Simulation summary

crystal  symmetry  case  theory  remark  result  measured
Fe2P-type BaCl₂(101̄0) surface  -  d_slab = 20.7 Å  DFT-PBEsol  -  electron affinity 2.34 eV  -
GaAl₃O₆  R3  neutral Al-site vacancy (site 2 of 3), 40-atom host supercell, chemical potentials taken from the elemental phases  SevenNet-0 (machine-learned potential)  -  defect formation energy 11.36 eV  -
Pd₂GeSi  Pmn2₁  -  vdW-DF-cx  doubtful: it includes the strain energy of another functional's geometry  energy of formation -0.47 eV per atom  -
Y2ScNbO7  Cm  -  DFT-PBE  -  lowest optical phonon at the zone centre (negative if imaginary) 89.95 cm⁻¹  -
hcp Sc  P63/mmc  (0001) surface, 5.2 Å film  DFT-PBE  -  mean distance to the nearest neighbour 3.043 Å; distance between the film's outermost nuclei 2.365 Å; shortest distance between two atoms 3.043 Å  -
Hf₄AlN₃  P6₃/mmc  -  PW91  -  density of states within about 0.4 eV of the Fermi level 0.223 states/eV per atom  -
Sc₂CSe  R3m  neutral Sc-site vacancy (7-fold site), 28-atom supercell  PW91  -  net spin moment of the cell 3 μB; largest spin moment on one atom 1.289 μB  -
rock-salt LaS(001) surface  -  d_slab = 11.6 Å  DFT-PBEsol  -  work function 2.22 eV  LaS (phase not stated): work function 4.15 eV (1700 K, thermionic emission)
Cu₄SeTe₃  P6̄m2  P at the Te position (site 1 of 2), on 1 of 12 sublattice sites  PET-OMat-S (machine-learned potential)  -  substitution energy 0.33 eV  -
Zr4C3N  Pm-3m  O substituting for C, 1 in 12  DFT-PBE  doubtful  substitution energy -3.91 eV  -
Cu₂Ga₂SeS₃  I4/mmm  -  DFT-PBEsol  -  density of states within about 0.4 eV of the Fermi level 0.374 states/eV per atom  -
As  Cmce  atomically thin sheet, 4L  PBE+D3(BJ)  -  mean distance to the nearest neighbour 2.487 Å; height between the outermost atoms 18.69 Å; mean spacing of the layers 5.418 Å  -